{"formula": "MnP-type palladium monosilicide", "sg": "Pnma", "xc": "optB88-vdW//rev-vdW-DF2", "remark": "counts from a falsely ferromagnetic state of an element", "harmonic enthalpy of formation at 298 K [eV/atom]": -0.452}
{"formula": "amorphous HfO2 with 6.7 OH/nm²", "case": "reaction O-H* + HfI4 → O-HfI3* + HI at a full inhibitor layer of acetylacetone (enol) (bound by Hacac + OH* → C5H7O2* + H2O; 3.3 per nm²), less one molecule per cell,, 10 Pa gas pressure, 1.19 nm² cell", "xc": "transition-state theory on r²SCAN+rVV10", "remark": "not checked against measurements; an unconfirmed saddle; one patch of a glass that a learned potential made; the separated products may be too high; with estimated vibrations", "log10 of the net rate per site in s⁻¹, ignoring competing reactions (150 °C)": -1.6, "log10 of the net rate per site in s⁻¹, ignoring competing reactions (250 °C)": 0.1, "log10 of the net rate per site in s⁻¹, ignoring competing reactions (350 °C)": -0.2}
{"formula": "a bilayer of α-In2Se3 (fourfold side up) on α-In2Se3 (fourfold side down) in AbBcA BaCcB stacking", "case": "under a vertical pressure of 4 GPa, sites lettered from the bottom, anions in capitals", "xc": "optB86b-vdW", "remark": "not checked against measurements; a layer's own planes slip at some shifts, so it may keep its form only by symmetry", "electrostatic potential step (vacuum above minus below) [mV]": 61.8, "interlayer shear mode of rigid layers [cm-1]": 21.8, "interlayer breathing mode of rigid layers [cm-1]": 38.1, "mean electrostatic potential at the upper layer's atoms minus the lower's [mV]": 61.9}
{"formula": "elemental silicon", "case": "(F_i–C_i) defect complex, q = 0, S = 1/2, approximate Cs symmetry", "xc": "HSE06", "remark": "sensitive to the k-mesh", "net spin on all the C atoms [electrons]": 0.59, "net spin on all the F atoms [electrons]": 0.00, "net spin on all the Si atoms [electrons]": 0.41}
{"formula": "4H-carborundum", "sg": "P63mc", "case": "(V_C–As_Si) defect complex, 4H polytype, charge +2, spin 1/2, on the hexagonal site of C and the hexagonal site of Si, about C3v symmetry, nucleus: Si with 4 C at 1.88 to 1.91 Å, 6.16 Å from the atom with the most spin, mean of 3 alike", "xc": "HSE06", "remark": "the isotropic part lacks core polarization", "principal ²⁹Si hyperfine value (smallest in size) [MHz]": -9.11, "principal ²⁹Si hyperfine value (middle in size) [MHz]": -9.51, "principal ²⁹Si hyperfine value (largest in size) [MHz]": -12.3}
{"formula": "bare W(110)", "case": "reaction HfCl4 → HfCl3* + Cl* at a full inhibitor layer of butylamine (bound by BuNH2 → C4H10N* + ½ H2; 6.1 per nm²), 1.48 nm² cell, gas at 10 Pa", "xc": "transition-state theory on rev-vdW-DF2//r²SCAN+rVV10", "remark": "not checked against measurements; a higher saddle may lie on the way; from a constrained structure, not a true saddle; the product can fall back, so it assumes a further step that takes 1 s; the top may be a constrained point on the way into the layer; with estimated vibrations", "log10 of the net rate per site in s⁻¹, ignoring competing reactions (150 °C)": -39.6, "log10 of the net rate per site in s⁻¹, ignoring competing reactions (250 °C)": -32.5, "log10 of the net rate per site in s⁻¹, ignoring competing reactions (350 °C)": -29.3}
{"formula": "copper at the Σ3 (111) coherent twin boundary with a [1-10] tilt axis in fcc rhodium", "case": "on Rh sites, solute coverage 5.33 atoms/nm²", "xc": "r²SCAN + Landauer transport", "remark": "this method missed its lab check on pure metals' clean boundaries; may not be converged", "specific resistance added to the clean boundary's [fΩ m²]": 0.253, "specific resistance [fΩ m²]": 0.327, "mean electron reflection probability [%]": 42.0, "Landauer conductance per area [×10¹⁵ S/m²]": 1.284}
{"formula": "splitting of the Hf–N bond of Hf(OH)3-NH2 (a molecular model of the oxidised surface of hafnium nitride) on reaction with HCl in water", "case": "3 extra explicit H2O, [preassociated etchant] = 1 M, via initial coordination of the entering group to the metal", "xc": "B3LYP-D4/C-PCM", "remark": "this method missed its lab check; the metal has fewer neighbors than in many solids, so may react far more easily than its film; the metal may hold too few waters; ωB97M-V's barriers on metals are below measured ones", "Gibbs energy rise at 25 °C (between the two points that set ωB97M-V's barrier) [kJ/mol]": 55.2}
{"formula": "Sn(NMe2)4 adsorbed on α-cristobalite SiO2(101) with 4.9 Si-CH3 per nm²", "case": "not dissociated, surface concentration 0.61E14 cm-2", "xc": "HSE06-D3//r²SCAN+rVV10", "remark": "not checked against measurements; at best metastable, as a reacted form is lower in r2SCAN+rVV10", "adsorption energy (negative if bound) [eV]": -0.61}
{"formula": "rutile TiO2", "case": "(110) film at +3% biaxial strain, space group Ima2, the ideal rutile cell's axes a ≤ b", "xc": "PBEsol", "remark": "the same calculation in r2SCAN+rVV10 missed its lab check; the cell is polar, so this may be a frozen ferroelectric's response; r2SCAN+rVV10 missed a lab check of how strain shifts anatase's soft mode; undoped rutile TiO2 comes out much too soft", "soft-mode frequency along a [cm-1]": 82, "soft-mode frequency along b [cm-1]": 82, "soft-mode frequency along c [cm-1]": 82, "soft-mode share of the ionic permittivity along a": 0.40, "soft-mode share of the ionic permittivity along b": 0.40, "soft-mode share of the ionic permittivity along c": 0.19}
{"formula": "non-crystalline InGaZnO4 formed by cooling at 3 kelvin per picosecond", "case": "O atom (bonded to 1 In and 2 Ga; 2.71 Å from the defect) at interstitial H (charge -1; as a hydroxyl; nearest metals Zn at 2.3 Å, Ga at 2.3 Å, In at 2.5 Å, Ga at 2.8 Å and In at 2.8 Å)", "xc": "r2SCAN", "remark": "such values missed their lab check; a learned potential made the glass; it may ionize in a larger cell; metals trap two of the electrons, and in HSE06 such forms are almost never as stable as charge +1", "quadrupole coupling C_Q of ¹⁷O [MHz]": 5.66, "field-gradient asymmetry η": 0.46}
{"formula": "bare Al0.5Ga0.5As(110)", "case": "reaction PH3(g) → PH2* + H* (dissociative adsorption; PH2 goes to the Ga atom and H to the As atom) at two bonded surface atoms (bare Ga and bare As), A = 1.36 nm² per surface cell", "xc": "transition-state theory on rev-vdW-DF2//r²SCAN+rVV10", "remark": "r2SCAN+rVV10 missed its lab check on barriers; one random arrangement of the alloy", "log10 of the rate of crossing the barrier in s⁻¹ (from the gas at 1 Torr, per free site, 400 °C)": -2.8, "log10 of the rate of crossing the barrier in s⁻¹ (from the gas at 1 Torr, per free site, 550 °C)": -1.8, "log10 of the rate of crossing the barrier in s⁻¹ (from the gas at 1 Torr, per free site, 700 °C)": -1.0, "log10 of the rate constant of crossing the barrier in s⁻¹ (from the adsorbed state, 400 °C)": 2.9, "log10 of the rate constant of crossing the barrier in s⁻¹ (from the adsorbed state, 550 °C)": 4.6, "log10 of the rate constant of crossing the barrier in s⁻¹ (from the adsorbed state, 700 °C)": 5.8}
{"formula": "germanium (space group Fd-3m) substitutionally doped with aluminum to 2.0×10²⁰ atoms/cm³ (0.463 atomic percent)", "case": "neutral dopants in a periodic supercell, undoped r2SCAN lattice parameters, without SOC, CBM taken at L", "xc": "LAK on r²SCAN geometries", "remark": "the same calculation in HSE06 missed its lab check", "calculated change in the band gap on doping (between the host-like band edges) [eV]": -0.007}
{"formula": "SnF4 (001) surface", "case": "reaction Sn* + F* + SiH4(g) → SnH* + SiH3F(g) at a top Sn atom (originally bonded to 6 F), surface area of 1.65 nm² per cell", "xc": "HSE06-D3(BJ)//r²SCAN+rVV10", "remark": "not checked against measurements; a state may be metastable", "reaction energy of the ligand's uptake [eV]": -1.06}
{"formula": "a Ge dangling bond (backed by three Ge) near the interface of Al2O3 on Ge(001)", "case": "0.6 Å into the Ge from interface 2, the lower (001) face of Ge against Al2O3, total charge 0, reaction: Ge• + H2O → Ge-OH + H", "xc": "r²SCAN+rVV10", "remark": "one path at one site in one model; the bonds that change differ from those named; the released atom ends up bonded, not free; the start is hardly a minimum; not checked against measurements", "energy of the initial state relative to the neutral dangling bond alone and H2O in the gas [eV]": -0.71}
{"formula": "single N-for-O substitution in an amorphous oxide with cation composition In:Ga:Zn = 3:1:2", "case": "average over sites", "xc": "HSE06 (relaxed in HSE06)", "remark": "a learned potential made the glass; not checked against measurements, and a related check on crystals missed", "effective correlation energy U [eV]": -0.09}
{"formula": "short-circuited Pt(001)/PbTiO3(001)/Pt(001) capacitor with a tetragonal P4mm film", "case": "17 cation planes thick, ending in PbO, at -3% biaxial strain, fcc Pt strained to fit the film, abrupt single-domain model, planes counted from the interface that the polarization points away from", "xc": "r²SCAN+rVV10", "remark": "not checked against measurements", "mean cation Bader charge in cation plane 7 [e]": 1.43, "mean cation Bader charge in cation plane 8 [e]": 2.26, "mean cation Bader charge in cation plane 9 [e]": 1.43, "mean cation Bader charge in cation plane 10 [e]": 2.26, "mean cation Bader charge in cation plane 11 [e]": 1.43, "mean cation Bader charge in cation plane 12 [e]": 2.26}
{"formula": "adsorbed Ni(CH2CHCH) on Ni/Si-terminated NiSi(111)", "xc": "optB88-vdW//rev-vdW-DF2", "remark": "the same calculation in rev-vdW-DF2 missed its lab check", "formation energy (against Ni(s), CH4(g) and H2(g)) [eV]": 1.72}
{"formula": "gas-phase dissociative ionization e⁻ + AcOnBu → CH3C(O)OCH2⁺ + nPr + 2 e⁻", "case": "parent molecule: butyl acetate", "xc": "PBE0-D3(BJ)//ωB97X-D3(BJ)", "thermochemical threshold energy at 0 K [eV]": 10.97}
{"formula": "gallium mononitride", "case": "(V_Ga–Mg_Ga) defect complex, charge -1, spin 3/2, about C1 symmetry, nucleus: N with 3 Ga at 1.93 Å, 3.51 Å from the atom with the most spin", "xc": "DD-PBE0 on HSE06 geometries", "isotropic ¹⁴N hyperfine coupling a [MHz]": 11.0, "axial ¹⁴N hyperfine coupling b (A∥ = a + 2b) [MHz]": 11.7, "quadrupole coupling eQVzz/h of ¹⁴N [MHz]": 3.56, "net spin on the atom (in its Voronoi cell) [electrons]": 0.764}
{"formula": "(3 OH + H2O)/AlN(0001) with one adsorbate atop every surface Al", "case": "band of the O-H stretch of hydrogen-bonded OH2 bonded to Al (the 5th highest in wavenumber of 6 such; one mode per cell), in-plane cell area of 1.0 nm²", "xc": "r²SCAN+rVV10", "remark": "the slab has an unscreened polarization field; noisy force constants", "Cartesian force constant between the bond's two atoms (along the bond) [eV/Å²]": 25.6}
{"formula": "gas-phase reaction EtCpH → cyclo[C(CHCH3)CHCHCHCH] + H2", "case": "EtCpH: 1-ethylcyclopentadiene", "xc": "rev-vdW-DF2//PBE0-D3(BJ)", "remark": "not checked against measurements", "reaction enthalpy at 298 K [kJ/mol]": 86.6}
{"formula": "Ruddlesden-Popper phase Sr2TiO4", "case": "film orientation: (001), biaxial strain: +2%, SG: I4/mmm, axes: ideal RP cell, a ≤ b, T: 0 K, single domain, constant strain", "xc": "LDA", "remark": "the same calculation in r2SCAN+rVV10 missed its lab check; functionals disagree on whether it's polar", "lowest principal static permittivity": 16.9, "middle principal static permittivity": 710, "highest principal static permittivity": 710}
{"formula": "Mg4Ir7As6", "sg": "Im-3m", "case": "r2SCAN-relaxed structure", "xc": "PBEsol + Boltzmann transport with a constant mean free path", "remark": "the same calculation in r2SCAN missed its lab check", "ordinary weak-field Hall coefficient at 295 K (negative if electron-like) [×10⁻¹⁰ m³/C]": 0.968}